Relaxed structures from a DFT study of these cases:
- interstitial O in Al3Nb (I4/mmm)
- interstitial O next to a vacancy of Al in Al3Nb (I4/mmm)
- interstitial O next to a vacancy of Nb in Al3Nb (I4/mmm)

They can include metastable forms and reference structures, such as a clean host or a free molecule. Learned potentials proposed many of the starting structures, and made any amorphous part.

A periodic cell (Al192Nb64O), relaxed in r2SCAN:
257
Lattice="0 0 -17.1583 0 -15.3384 8.5792 -15.3384 0 8.5792" pbc="T T T"
Nb 0 0 -16.963
Al 0 -1.916 -14.976
Al -1.916 0 -14.976
Al -3.838 -3.838 -12.863
Al 0 -3.835 -12.863
Al -3.835 0 -12.863
Al 0 0 -12.859
Nb -1.927 -1.927 -12.845
Al 0 -9.597 -10.734
Al -1.916 -7.673 -10.725
Al -3.836 -5.755 -10.722
Al 0 -5.755 -10.724
Al -5.755 -3.836 -10.722
Al -1.92 -3.837 -10.722
Al -7.673 -1.916 -10.725
Al -3.837 -1.92 -10.722
Al 0 -1.92 -10.721
Al -9.597 0 -10.734
Al -5.755 0 -10.724
Al -1.92 0 -10.721
Nb 0 -11.52 -8.589
Al -1.916 -9.592 -8.579
Nb -3.835 -7.672 -8.58
Nb 0 -7.677 -8.582
Al -5.753 -5.753 -8.579
Al -1.918 -5.757 -8.583
Nb -7.672 -3.835 -8.58
Nb -3.837 -3.837 -8.577
Nb 0 -3.84 -8.581
Al -9.592 -1.916 -8.579
Al -5.757 -1.918 -8.583
Al -1.92 -1.92 -8.588
Nb -11.52 0 -8.589
Nb -7.677 0 -8.582
Nb -3.84 0 -8.581
Nb 0 0 -8.58
Al -1.922 -13.416 -8.541
Al -13.416 -1.922 -8.541
Al 0 -1.927 -6.456
Al -1.927 0 -6.456
Al -3.836 -13.42 -6.424
Al 0 -13.422 -6.397
Al -5.751 -11.504 -6.433
Al -1.919 -11.502 -6.424
Al -7.668 -9.585 -6.435
Al -3.835 -9.587 -6.433
Al 0 -9.592 -6.434
Al -9.585 -7.668 -6.435
Al -5.753 -7.67 -6.435
Al -1.919 -7.672 -6.435
Al -11.504 -5.751 -6.433
Al -7.67 -5.753 -6.435
Al -3.837 -5.756 -6.436
Al 0 -5.76 -6.441
Al -13.42 -3.836 -6.424
Al -9.587 -3.835 -6.433
Al -5.756 -3.837 -6.436
Al -1.921 -3.843 -6.443
Al -11.502 -1.919 -6.424
Al -7.672 -1.919 -6.435
Al -3.843 -1.921 -6.443
Al -13.422 0 -6.397
Al -9.592 0 -6.434
Al -5.76 0 -6.441
Al 0 0 -4.408
Nb -5.753 -13.421 -4.289
Nb -1.927 -13.412 -4.266
Al -7.668 -11.502 -4.291
Al -3.838 -11.5 -4.284
Al 0 -11.503 -4.284
Nb -9.585 -9.585 -4.291
Nb -5.753 -9.585 -4.289
Nb -1.918 -9.586 -4.289
Al -11.502 -7.668 -4.291
Al -7.669 -7.669 -4.29
Al -3.836 -7.67 -4.291
Al 0 -7.67 -4.291
Nb -13.421 -5.753 -4.289
Nb -9.585 -5.753 -4.289
Nb -5.754 -5.754 -4.291
Nb -1.92 -5.755 -4.293
Al -11.5 -3.838 -4.284
Al -7.67 -3.836 -4.291
Al -3.839 -3.839 -4.295
Al 0 -3.846 -4.329
Nb -13.412 -1.927 -4.266
Nb -9.586 -1.918 -4.289
Nb -5.755 -1.92 -4.293
Nb -1.924 -1.924 -4.3
Al -11.503 0 -4.284
Al -7.67 0 -4.291
Al -3.846 0 -4.329
Al 0 -5.741 -2.155
Al 0 -1.965 -2.212
Al -5.741 0 -2.155
Al -1.965 0 -2.212
Al -11.504 -13.411 -2.144
Al -7.673 -13.422 -2.146
Al -3.837 -13.419 -2.143
Al 0 -13.418 -2.141
Al -13.411 -11.504 -2.144
Al -9.585 -11.502 -2.146
Al -5.755 -11.503 -2.143
Al -1.92 -11.501 -2.143
Al -11.502 -9.585 -2.146
Al -7.67 -9.586 -2.145
Al -3.836 -9.584 -2.143
Al 0 -9.583 -2.145
Al -13.422 -7.673 -2.146
Al -9.586 -7.67 -2.145
Al -5.753 -7.669 -2.145
Al -1.916 -7.665 -2.146
Al -11.503 -5.755 -2.143
Al -7.669 -5.753 -2.145
Al -3.836 -5.754 -2.146
Al -13.419 -3.837 -2.143
Al -9.584 -3.836 -2.143
Al -5.754 -3.836 -2.146
Al -1.928 -3.835 -2.144
Al -11.501 -1.92 -2.143
Al -7.665 -1.916 -2.146
Al -3.835 -1.928 -2.144
Al -13.418 0 -2.141
Al -9.583 0 -2.145
O 0 0 -1.956
Al -13.416 -13.416 0.039
Al -9.592 -13.423 0
Al -5.757 -13.42 -0.004
Al -1.92 -13.418 -0.009
Nb -11.503 -11.503 0
Nb -7.672 -11.504 -0.001
Nb -3.837 -11.501 0.002
Nb 0 -11.499 -0.001
Al -13.423 -9.592 0
Al -9.586 -9.586 -0.001
Al -5.753 -9.585 0
Al -1.918 -9.581 -0.004
Nb -11.504 -7.672 -0.001
Nb -7.669 -7.669 0
Nb -3.835 -7.666 -0.001
Nb 0 -7.661 -0.002
Al -13.42 -5.757 -0.004
Al -9.585 -5.753 0
Al -5.752 -5.752 -0.001
Al -1.916 -5.746 0
Nb -11.501 -3.837 0.002
Nb -7.666 -3.835 -0.001
Nb -3.835 -3.835 0
Nb 0 -3.818 -0.01
Al -13.418 -1.92 -0.009
Al -9.581 -1.918 -0.004
Al -5.746 -1.916 0
Al -1.922 -1.922 0.039
Nb -11.499 0 -0.001
Nb -7.661 0 -0.002
Nb -3.818 0 -0.01
Al -7.672 -13.42 2.144
Al -3.843 -13.418 2.136
Al 0 -13.411 2.123
Al -9.587 -11.504 2.146
Al -5.756 -11.501 2.143
Al -1.921 -11.495 2.136
Al -11.504 -9.587 2.146
Al -7.67 -9.585 2.144
Al -3.837 -9.582 2.143
Al 0 -9.579 2.138
Al -13.42 -7.672 2.144
Al -9.585 -7.67 2.144
Al -5.753 -7.668 2.144
Al -1.919 -7.666 2.144
Al -11.501 -5.756 2.143
Al -7.668 -5.753 2.144
Al -3.835 -5.751 2.146
Al 0 -5.747 2.145
Al -13.418 -3.843 2.136
Al -9.582 -3.837 2.143
Al -5.751 -3.835 2.146
Al -11.495 -1.921 2.136
Al -7.666 -1.919 2.144
Al -13.411 0 2.123
Al -9.579 0 2.138
Al -5.747 0 2.145
Al -11.502 -13.42 2.155
Al -13.42 -11.502 2.155
Al -1.919 -3.836 2.155
Al -3.836 -1.919 2.155
Al 0 -11.492 4.25
Al -11.492 0 4.25
Nb -13.412 -13.412 4.313
Nb -9.586 -13.421 4.29
Nb -5.755 -13.419 4.286
Nb -1.924 -13.414 4.28
Al -11.5 -11.5 4.295
Al -7.67 -11.502 4.288
Al -3.839 -11.499 4.284
Nb -13.421 -9.586 4.29
Nb -9.585 -9.585 4.29
Nb -5.754 -9.585 4.288
Nb -1.92 -9.584 4.286
Al -11.502 -7.67 4.288
Al -7.669 -7.669 4.289
Al -3.836 -7.668 4.288
Al 0 -7.668 4.288
Nb -13.419 -5.755 4.286
Nb -9.585 -5.754 4.288
Nb -5.753 -5.753 4.29
Nb -1.918 -5.753 4.29
Al -11.499 -3.839 4.284
Al -7.668 -3.836 4.288
Nb -13.414 -1.924 4.28
Nb -9.584 -1.92 4.286
Nb -5.753 -1.918 4.29
Al -7.668 0 4.288
Al -11.501 -13.419 6.436
Al -7.665 -13.422 6.434
Al -3.835 -13.411 6.435
Al 0 -13.373 6.367
Al -13.419 -11.501 6.436
Al -9.584 -11.503 6.436
Al -5.754 -11.502 6.433
Al -1.928 -11.504 6.435
Al -11.503 -9.584 6.436
Al -7.669 -9.586 6.434
Al -3.836 -9.585 6.433
Al -13.422 -7.665 6.434
Al -9.586 -7.669 6.434
Al -5.753 -7.67 6.434
Al -11.502 -5.754 6.433
Al -7.67 -5.753 6.434
Al -13.411 -3.835 6.435
Al -9.585 -3.836 6.433
Al -11.504 -1.928 6.435
Al -13.373 0 6.367
Al -13.418 -13.418 8.57
Al -9.581 -13.42 8.575
Al -5.746 -13.423 8.579
Nb -11.501 -11.501 8.581
Nb -7.666 -11.504 8.578
Nb -3.835 -11.503 8.579
Al -13.42 -9.581 8.575
Al -9.585 -9.585 8.579
Al -5.752 -9.586 8.578
Nb -11.504 -7.666 8.578
Nb -7.669 -7.669 8.579
Al -9.586 -5.752 8.578
Al -13.423 -5.746 8.579
Nb -11.503 -3.835 8.579
Al -11.495 -13.418 10.716
Al -7.666 -13.42 10.723
Al -13.418 -11.495 10.716
Al -9.582 -11.501 10.722
Al -11.501 -9.582 10.722
Al -13.42 -7.666 10.723
Nb -13.414 -13.414 12.859
Nb -9.584 -13.419 12.865
Al -11.499 -11.499 12.863
Nb -13.419 -9.584 12.865

A periodic cell (Al192Nb64O), relaxed in r2SCAN:
257
Lattice="0 0 -17.1583 0 -15.3384 8.5792 -15.3384 0 8.5792" pbc="T T T"
Al -0.002 -1.913 -14.999
Al -3.836 -3.836 -12.865
Al -0.001 -3.833 -12.869
Nb -1.921 -1.918 -12.862
Al -0.001 -9.584 -10.722
Al -1.918 -7.669 -10.724
Al -3.835 -5.753 -10.725
Al -0.001 -5.752 -10.725
Al -5.751 -3.836 -10.725
Al -1.919 -3.834 -10.725
Al -7.666 -1.919 -10.729
Al -3.835 -1.918 -10.723
Al -0.001 -1.917 -10.72
Al -5.751 0.001 -10.723
Al -1.919 0.001 -10.718
Al -1.937 -13.402 -8.557
Nb -3.843 -11.496 -8.576
Nb -0.008 -11.486 -8.567
Al -1.922 -9.581 -8.577
Nb -3.837 -7.669 -8.581
Nb -0.001 -7.668 -8.58
Al -9.586 -5.753 -8.575
Al -5.753 -5.754 -8.581
Al -1.919 -5.754 -8.58
Nb -11.498 -3.84 -8.568
Nb -7.668 -3.836 -8.581
Nb -3.838 -3.838 -8.584
Nb -0.001 -3.838 -8.583
Al -9.584 -1.921 -8.589
Al -5.752 -1.918 -8.58
Al -1.919 -1.919 -8.573
Nb -7.671 0 -8.581
Nb -0.037 -15.301 -8.508
Al -13.428 -1.911 -8.545
Al -1.921 -15.326 -6.419
Al -3.842 -13.415 -6.425
Al -0.013 -13.417 -6.419
Al -5.754 -11.5 -6.433
Al -1.923 -11.496 -6.425
Al -7.669 -9.583 -6.436
Al -3.839 -9.585 -6.433
Al -0.003 -9.584 -6.432
Al -9.586 -7.667 -6.436
Al -5.755 -7.669 -6.436
Al -1.921 -7.67 -6.435
Al -11.504 -5.751 -6.437
Al -7.671 -5.752 -6.436
Al -3.841 -5.757 -6.44
Al -0.003 -5.758 -6.435
Al -13.421 -3.834 -6.43
Al -9.588 -3.835 -6.437
Al -5.758 -3.836 -6.439
Al -1.92 -3.846 -6.438
Al -11.504 -1.917 -6.43
Al -7.67 -1.917 -6.436
Al -3.842 -1.92 -6.439
Al -0.002 -1.928 -6.432
Al -9.586 0.001 -6.436
Al -5.753 0 -6.435
Al -1.92 -0.007 -6.429
Al -3.836 -15.336 -4.285
Al -0.003 -15.336 -4.275
Nb -9.575 -13.41 -4.294
Nb -5.753 -13.418 -4.287
Nb -1.923 -13.416 -4.277
Al -7.665 -11.498 -4.293
Al -3.837 -11.501 -4.284
Al -0.002 -11.502 -4.285
Nb -13.42 -9.579 -4.29
Nb -9.581 -9.579 -4.292
Nb -5.753 -9.585 -4.289
Nb -1.92 -9.586 -4.287
Al -11.504 -7.666 -4.293
Al -7.67 -7.668 -4.292
Al -3.84 -7.674 -4.293
Al -0.001 -7.673 -4.292
Nb -9.586 -5.752 -4.291
Nb -5.759 -5.757 -4.292
Nb -1.929 -5.763 -4.294
Nb -13.424 -5.749 -4.292
Al -11.503 -3.835 -4.29
Al -7.673 -3.834 -4.293
Al -3.856 -3.848 -4.309
Al -0.014 -3.843 -4.26
Nb -1.973 -1.954 -4.312
Nb -13.42 -1.918 -4.284
Nb -9.589 -1.915 -4.292
Nb -5.76 -1.919 -4.29
Al -11.505 0.001 -4.29
Al -7.669 0 -4.289
Al -3.839 0 -4.286
Al -9.577 -15.336 -2.15
Al -11.447 -13.363 -2.158
Al -0.002 -5.761 -2.15
Al -1.976 -3.891 -2.158
Al -7.666 -13.418 -2.146
Al -3.835 -13.42 -2.141
Al -0.001 -13.42 -2.138
Al -13.418 -11.5 -2.139
Al -9.565 -11.482 -2.144
Al -5.751 -11.503 -2.143
Al -1.918 -11.504 -2.141
Al -11.502 -9.583 -2.145
Al -7.663 -9.581 -2.144
Al -3.835 -9.587 -2.143
Al -0.001 -9.587 -2.144
Al -13.422 -7.669 -2.147
Al -9.585 -7.669 -2.147
Al -5.757 -7.675 -2.144
Al -1.92 -7.672 -2.146
Al -11.503 -5.752 -2.147
Al -7.669 -5.753 -2.147
Al -3.856 -5.773 -2.144
Al -13.421 -3.834 -2.148
Al -9.586 -3.835 -2.147
Al -5.755 -3.836 -2.145
Al -0.186 -2.016 -2.061
Al -11.504 -1.917 -2.148
Al -7.669 -1.917 -2.147
Al -3.838 -1.92 -2.139
Al -13.421 0.001 -2.14
Al -9.586 0.001 -2.145
Al -5.755 0.001 -2.143
Nb -11.508 -15.336 -0.013
Nb -3.838 -15.337 -0.002
Al -9.582 -13.417 0.004
Al -5.752 -13.421 -0.001
Al -1.917 -13.422 0.009
Nb -11.497 -11.497 0.004
Nb -7.666 -11.502 0.002
Nb -3.834 -11.504 0.003
Nb -0.002 -11.5 -0.002
Al -13.42 -9.582 -0.001
Al -9.582 -9.584 0.004
Al -5.75 -9.588 0.004
Al -1.918 -9.587 -0.001
Nb -11.501 -7.67 -0.003
Nb -7.666 -7.672 -0.001
Nb -3.836 -7.672 0.002
Nb 0 -7.668 -0.002
Al -13.42 -5.756 -0.005
Al -9.583 -5.756 -0.006
Al -5.754 -5.756 0.004
Al -1.921 -5.757 0.004
Nb -11.501 -3.838 -0.007
Nb -7.668 -3.838 -0.003
Nb -3.842 -3.841 0.004
Nb -0.003 -3.831 -0.013
Al -13.42 -1.918 0
Al -9.582 -1.918 -0.005
Al -5.756 -1.918 -0.001
Nb -15.337 -0.002 0.012
Nb -11.5 0.001 -0.004
Nb -7.67 0.001 -0.001
Al -13.435 -13.398 0.059
Al -1.94 -1.904 0.059
Al -7.667 -13.421 2.145
Al -3.833 -13.425 2.147
Al -9.584 -11.502 2.146
Al -5.749 -11.506 2.146
Al -1.914 -11.506 2.147
Al -11.501 -9.587 2.144
Al -7.665 -9.59 2.145
Al -3.832 -9.59 2.146
Al 0 -9.586 2.144
Al -13.42 -7.671 2.143
Al -9.58 -7.674 2.142
Al -5.749 -7.673 2.145
Al -1.917 -7.671 2.145
Al -11.494 -5.765 2.135
Al -7.664 -5.758 2.142
Al -3.836 -5.754 2.146
Al -0.001 -5.753 2.143
Al -13.425 -3.86 2.124
Al -9.574 -3.844 2.135
Al -5.751 -3.837 2.144
Al -11.479 -1.913 2.124
Al -7.667 -1.918 2.143
Al -13.426 -15.336 2.159
Al -11.503 -13.416 2.151
Al -13.425 -11.494 2.156
Al -1.922 -3.835 2.151
Al -3.844 -1.914 2.156
Nb -13.336 -2.003 4.227
Nb -13.42 -13.418 4.297
Nb -9.587 -13.422 4.288
Nb -5.753 -13.421 4.29
Nb -1.908 -13.43 4.296
Al -11.502 -11.503 4.293
Al -7.668 -11.505 4.29
Al -3.829 -11.509 4.29
Al 0 -11.5 4.293
Nb -13.42 -9.587 4.29
Nb -9.583 -9.588 4.289
Nb -5.749 -9.59 4.289
Nb -1.918 -9.585 4.29
Al -11.5 -7.676 4.288
Al -7.662 -7.676 4.288
Al -3.833 -7.67 4.29
Al 0 -7.669 4.29
Nb -13.414 -5.763 4.281
Nb -9.573 -5.765 4.286
Nb -5.751 -5.756 4.289
Nb -1.916 -5.752 4.288
Al -11.46 -3.878 4.283
Al -7.663 -3.839 4.288
Nb -9.575 -1.924 4.281
Nb -5.751 -1.919 4.29
Al -15.322 -0.017 4.309
Al -7.666 0.001 4.288
O -14.438 -0.901 5.674
Al -11.504 -13.419 6.434
Al -7.669 -13.421 6.434
Al -3.842 -13.417 6.439
Al -13.421 -11.503 6.436
Al -9.585 -11.503 6.434
Al -5.753 -11.502 6.434
Al -1.921 -11.497 6.439
Al -11.502 -9.587 6.434
Al -7.668 -9.588 6.433
Al -3.836 -9.585 6.434
Al -13.42 -7.672 6.43
Al -9.581 -7.674 6.434
Al -5.751 -7.671 6.433
Al -11.496 -5.762 6.435
Al -7.665 -5.757 6.434
Al -13.402 -3.857 6.427
Al -9.576 -3.842 6.435
Al -11.482 -1.936 6.427
Al -1.943 -15.319 6.46
Al -0.02 -13.396 6.46
Nb -3.853 -15.331 8.592
Al -13.42 -13.419 8.585
Al -9.585 -13.42 8.579
Al -5.758 -13.416 8.581
Nb -11.5 -11.501 8.575
Nb -7.669 -11.501 8.578
Al -13.421 -9.586 8.578
Al -9.585 -9.585 8.577
Al -5.754 -9.584 8.579
Nb -11.503 -7.67 8.577
Nb -7.669 -7.67 8.578
Al -13.417 -5.754 8.569
Al -13.411 -15.336 10.726
Al -9.581 -15.335 10.723
Al -5.755 -15.335 10.726
Al -15.332 -13.418 10.73
Al -11.493 -13.418 10.72
Al -7.668 -13.418 10.723
Al -13.419 -11.497 10.72
Al -9.581 -11.497 10.718
Al -11.502 -9.581 10.719
Al -13.421 -7.668 10.722
Nb -13.384 -13.365 12.847
Al -11.49 -11.483 12.85
Al -11.495 -15.324 12.898
Al -13.322 -15.152 15.098

A periodic cell (Al191Nb64O), relaxed in r2SCAN:
256
Lattice="0 0 -17.1583 0 -15.3384 8.5792 -15.3384 0 8.5792" pbc="T T T"
Al -0.002 -7.671 -12.864
Nb -1.917 -1.91 -12.879
Al -0.008 -9.596 -10.716
Al -1.917 -7.674 -10.723
Al -3.833 -5.753 -10.724
Al -0.001 -5.753 -10.724
Al -5.755 -3.838 -10.722
Al -1.917 -3.835 -10.725
Al -7.673 -1.92 -10.721
Al -3.842 -1.914 -10.721
Al -1.917 -9.631 -8.582
Nb -3.83 -7.668 -8.581
Nb -0.005 -7.668 -8.581
Al -5.749 -5.755 -8.579
Al -1.917 -5.756 -8.579
Nb -7.669 -3.839 -8.579
Nb -3.834 -3.834 -8.585
Nb 0 -3.834 -8.585
Al -9.583 -1.92 -8.577
Al -5.753 -1.917 -8.577
Al -1.917 -1.916 -8.58
Nb -15.21 -0.02 -8.599
Nb -7.669 0 -8.578
Al -3.883 -13.4 -6.46
Al -1.917 -11.559 -6.519
Al -5.766 -11.491 -6.44
Al -7.674 -9.582 -6.435
Al -3.827 -9.599 -6.444
Al -0.008 -9.599 -6.444
Al -9.587 -7.67 -6.435
Al -5.746 -7.674 -6.436
Al -1.917 -7.677 -6.441
Al -11.499 -5.759 -6.435
Al -7.666 -5.756 -6.436
Al -3.832 -5.754 -6.439
Al -0.002 -5.754 -6.439
Al -13.403 -3.849 -6.432
Al -9.584 -3.84 -6.435
Al -5.752 -3.835 -6.436
Al -1.917 -3.833 -6.44
Al -15.271 -1.945 -6.408
Al -11.493 -1.919 -6.433
Al -7.668 -1.919 -6.433
Al -3.836 -1.916 -6.439
Al 0.001 -1.916 -6.439
Al -1.917 -15.314 -6.217
Al -3.874 -15.335 -4.291
Nb -9.588 -13.417 -4.289
Nb -5.77 -13.414 -4.278
Nb -1.917 -13.428 -4.313
Al -11.505 -11.5 -4.288
Al -7.674 -11.497 -4.292
Al -3.837 -11.506 -4.326
Nb -9.588 -9.582 -4.289
Nb -5.755 -9.582 -4.287
Nb -1.917 -9.59 -4.292
Al -11.506 -7.671 -4.288
Al -7.668 -7.668 -4.289
Al -3.833 -7.673 -4.297
Al -0.002 -7.673 -4.297
Nb -13.42 -5.755 -4.289
Nb -9.585 -5.756 -4.289
Nb -5.751 -5.752 -4.291
Nb -1.917 -5.754 -4.295
Al -15.332 -3.835 -4.29
Al -11.497 -3.842 -4.285
Al -7.67 -3.838 -4.292
Al -3.836 -3.834 -4.292
Al 0.001 -3.834 -4.292
Nb -13.401 -1.926 -4.277
Nb -9.585 -1.921 -4.289
Nb -5.758 -1.924 -4.3
Nb -1.917 -1.923 -4.319
Al -11.496 0.001 -4.291
Al -7.67 0 -4.284
Al -1.917 -11.502 -2.154
Al -3.832 -9.589 -2.151
Al -0.002 -9.589 -2.151
Al -1.917 -3.834 -2.168
Al -9.586 -15.337 -2.142
Al -5.761 -15.336 -2.139
Al -1.917 -15.334 -2.146
Al -11.495 -13.415 -2.147
Al -7.671 -13.416 -2.143
Al -3.841 -13.418 -2.147
Al -13.423 -11.506 -2.139
Al -9.585 -11.498 -2.144
Al -5.752 -11.5 -2.147
Al -11.505 -9.587 -2.145
Al -7.666 -9.584 -2.144
Al -13.426 -7.673 -2.145
Al -9.586 -7.67 -2.145
Al -5.748 -7.669 -2.146
Al -1.917 -7.671 -2.149
Al -11.505 -5.757 -2.144
Al -7.667 -5.753 -2.145
Al -3.833 -5.75 -2.146
Al -0.002 -5.75 -2.146
Al -13.418 -3.838 -2.143
Al -9.587 -3.84 -2.144
Al -5.75 -3.832 -2.147
Al -15.331 -1.914 -2.142
Al -11.5 -1.92 -2.142
Al -7.678 -1.92 -2.149
Al -3.837 -1.897 -2.143
Al -1.917 -1.873 -0.127
Nb -11.484 -15.334 0.004
Nb -3.835 -15.336 -0.006
Nb 0 -15.336 -0.006
Al -13.421 -13.405 -0.017
Al -9.582 -13.416 0.003
Al -5.753 -13.418 0.003
Al -1.917 -13.419 0
Nb -15.298 -11.478 0.001
Nb -11.49 -11.498 0
Nb -7.667 -11.499 0.001
Nb -3.832 -11.504 -0.003
Nb -0.002 -11.504 -0.003
Al -13.423 -9.588 -0.003
Al -9.583 -9.582 -0.001
Al -5.747 -9.585 0.001
Al -1.917 -9.585 0.001
Nb -11.503 -7.669 0
Nb -7.666 -7.668 0
Nb -3.832 -7.665 -0.001
Nb -0.003 -7.665 -0.001
Al -13.424 -5.755 0
Al -9.588 -5.756 -0.001
Al -5.747 -5.749 -0.003
Al -1.917 -5.739 -0.007
Nb -11.504 -3.839 0
Nb -7.678 -3.843 0
Nb -3.828 -3.821 0.001
Nb -0.006 -3.821 0.001
Al -13.42 -1.917 0.003
Al -9.59 -1.92 0.002
Al -5.78 -1.928 -0.013
Nb -11.504 0 0.002
Nb -3.963 -0.02 -0.019
O -1.917 -0.163 0.612
Al -13.407 -15.335 2.148
Al -9.583 -15.336 2.146
Al -5.753 -15.336 2.146
Al -1.917 -15.336 2.139
Al -15.29 -13.4 2.119
Al -11.497 -13.416 2.143
Al -7.666 -13.418 2.147
Al -3.835 -13.417 2.148
Al 0 -13.417 2.148
Al -13.407 -11.491 2.139
Al -9.583 -11.499 2.144
Al -11.499 -9.582 2.144
Al -7.664 -9.584 2.145
Al -3.831 -9.589 2.15
Al -0.004 -9.589 2.15
Al -13.427 -7.674 2.143
Al -9.586 -7.67 2.145
Al -5.745 -7.667 2.145
Al -1.917 -7.668 2.145
Al -11.507 -5.756 2.143
Al -7.674 -5.759 2.144
Al -3.828 -5.743 2.144
Al -0.007 -5.743 2.144
Al -13.421 -3.835 2.143
Al -9.589 -3.84 2.145
Al -5.77 -3.849 2.147
Al -1.917 -3.798 2.126
Al -11.505 -1.919 2.146
Al -7.68 -1.919 2.146
Al -5.748 -11.504 2.15
Al -1.917 -11.505 2.153
Al -3.902 -1.945 2.171
Al -15.299 -15.335 4.289
Al -3.839 -15.337 4.291
Nb -13.403 -13.414 4.301
Nb -9.585 -13.417 4.291
Nb -5.759 -13.419 4.283
Nb -1.917 -13.425 4.291
Al -15.336 -11.506 4.254
Al -11.499 -11.497 4.288
Al -7.668 -11.5 4.292
Al -3.829 -11.511 4.332
Al -0.005 -11.511 4.332
Nb -13.418 -9.582 4.292
Nb -9.585 -9.582 4.29
Nb -5.751 -9.585 4.288
Nb -1.917 -9.585 4.286
Al -11.505 -7.668 4.29
Al -7.667 -7.671 4.291
Al -3.832 -7.671 4.295
Nb -13.422 -5.752 4.289
Nb -9.588 -5.756 4.29
Nb -5.753 -5.755 4.29
Nb -1.917 -5.746 4.287
Al -11.503 -3.838 4.287
Al -7.676 -3.842 4.294
Al -3.841 -3.835 4.289
Nb -13.415 -1.924 4.279
Nb -9.588 -1.921 4.29
Nb -5.772 -1.926 4.302
Al -11.503 0 4.295
Al -7.677 0.001 4.288
Al -13.412 -15.336 6.44
Al -9.587 -15.337 6.437
Al -5.767 -15.334 6.435
Al -1.917 -15.319 6.375
Al -15.331 -13.418 6.433
Al -11.502 -13.416 6.437
Al -7.678 -13.415 6.433
Al -13.421 -11.5 6.432
Al -9.588 -11.498 6.435
Al -5.75 -11.506 6.44
Al -11.507 -9.584 6.435
Al -7.668 -9.587 6.434
Al -3.826 -9.596 6.442
Al -13.425 -7.669 6.433
Al -9.587 -7.67 6.434
Al -5.747 -7.673 6.434
Al -11.506 -5.753 6.434
Al -7.668 -5.757 6.436
Al -13.423 -3.832 6.432
Al -9.586 -3.84 6.435
Al -15.336 -1.897 6.436
Al -11.495 -1.92 6.43
Al -3.82 -13.436 6.502
Al -0.015 -13.436 6.502
Al -1.917 -11.545 6.504
Nb -7.689 -15.334 8.583
Al -13.42 -13.418 8.582
Al -9.591 -13.416 8.582
Al -5.752 -13.405 8.562
Nb -11.506 -11.499 8.58
Nb -7.683 -11.498 8.58
Nb -3.875 -11.478 8.581
Al -13.426 -9.585 8.581
Al -9.59 -9.582 8.578
Al -5.75 -9.588 8.576
Nb -11.507 -7.668 8.579
Nb -7.67 -7.669 8.579
Al -9.585 -5.756 8.578
Al -13.425 -5.749 8.576
Nb -11.495 -3.843 8.58
Al -13.393 -1.928 8.567
Al -13.42 -15.336 10.725
Al -9.59 -15.336 10.725
Al -5.766 -15.335 10.728
Al -11.507 -13.418 10.726
Al -7.676 -13.416 10.722
Al -13.425 -11.504 10.73
Al -9.59 -11.499 10.723
Al -11.509 -9.584 10.724
Al -13.428 -7.667 10.724
Al -15.334 -15.337 12.87
Nb -13.414 -13.419 12.862
Nb -13.422 -9.585 12.867
Al -13.406 -15.334 15.014
